{"formula": "Si0.5Ge0.5(100)-(2×1), with one Cl on each dimer atom versus amorphous SiO2 with 4.1 OH per nm²", "case": "initial uptake of GeH4 with no inhibitor, at 10 Pa precursor", "xc": "transition-state theory on rev-vdW-DF2//r²SCAN+rVV10 (no better than guessing on published processes)", "remark": "this method missed its lab check on sticking probabilities; first steps on ideal surfaces, not a film's selectivity; one patch of a glass that a learned potential made; the limits are for a further step that takes 1 s or no time; the reference surface relaxed to a lower form; the slab has a lower form; this approach missed its lab check on selectivity", "log10[r_uptake(Cl-terminated SiGe)/r_uptake(SiO₂)] at 400 °C (lower bound)": -6.3, "log10[r_uptake(Cl-terminated SiGe)/r_uptake(SiO₂)] at 500 °C (lower bound)": -7.3, "log10[r_uptake(Cl-terminated SiGe)/r_uptake(SiO₂)] at 600 °C (lower bound)": -8.0, "log10 uptake rate ratio (Cl-terminated SiGe over SiO₂, 400 °C, upper bound)": 1.7, "log10 uptake rate ratio (Cl-terminated SiGe over SiO₂, 500 °C, upper bound)": 1.5, "log10 uptake rate ratio (Cl-terminated SiGe over SiO₂, 600 °C, upper bound)": 1.4}